Calculated properties

formula, symmetry, system, theory, remark, result, experimental value
LiMgN (lithium magnesium nitride), -, "(101) slab, about 12 Å thick", SCAN, -, ionisation energy 3.33 eV, -
ordered Sc0.75In0.25N, No. 123, "neutral scandium monovacancy (site 2 of 2), 32-atom cell", vdW-DF, "doubtful: the moment doesn't fit the electron count, so bands are partly filled on this k-mesh", calculated widest DOS gap near the Fermi level EF 0.851 eV; calculated ε(lowest unoccupied) − ε(highest occupied) 0.000 eV, -
wurtzite magnesium telluride, -, "neutral magnesium monovacancy, 36-atom cell", DFT (r2SCAN), -, "avg. 1NN radial relaxation around the defect (+ outward, − inward) -0.050 Å; max. displacement of host atoms 0.130 Å", -
GaAl4P2Sb3, R3m, "(11-20) surface, 6.2 Å film", PBE+D3, doubtful: it includes the strain energy of another functional's geometry, surface energy 0.75 J/m2, -
ordered InP0.5Sb0.5, No. 160, -, SCAN, -, density of states within about 0.4 eV of the Fermi energy 0.046 states/eV per atom, -
BaS2 (barium disulfide), No. 63, "(001) surface, 9.0 Å film", PET-OMat-S (machine-learned potential), -, surface energy 0.30 J/m2, -
B1 lead sulfide, -, "substitutional tellurium on the sulfur site, 1 in 16", HSE06@PBE, -, calculated widest DOS gap near the Fermi level EF 0.814 eV; calculated ε(lowest unoccupied) − ε(highest occupied) 0.814 eV, "undoped PbS (cubic, Fm-3m): band gap 0.41 eV (298 K)"
SnBiSbTe4, No. 12, "nanosheet, 2 layers", DFT (PBE), -, calculated min. direct gap 0.478 eV, -